When rhombohedral BiNbLi₂Se₆ [R-3] is calculated with AM05, the volume is 23.6 Å³ per atom.